Calculated properties

Compound; Case; Functional; Remark; Result
amorphous In-Ga-Zn oxide (In:Ga:Zn = 1:1:2); "O atom (bonded to 2 Ga and 1 Zn; 3.08 Å from the defect) at interstitial H (charge +1; as a hydroxyl; nearest metals Zn at 2.2 Å, Zn at 2.5 Å, In at 2.6 Å, In at 2.8 Å and In at 2.8 Å)"; LAK on r2SCAN geometries; "such values missed their lab check; a learned potential made the glass"; C_Q (e²qQ/h) of ¹⁷O 5.10 MHz
ZrO2 with the monoclinic P21/c structure, Gd acceptors on 6.25% of the cation sublattice, O-site vacancies (1.56%) providing charge compensation; coherent with the (001) plane of the polar phase at -1% biaxial strain, in its own most stable orientation, one SQS supercell (Zr30Gd2O63); r2SCAN+rVV10; not checked against measurements; "min(a_pc, b_pc, c_pc) 5.037 angstrom; b_pc (a_pc ≤ b_pc ≤ c_pc) 5.224 angstrom; longest pseudocubic axis 5.365 angstrom"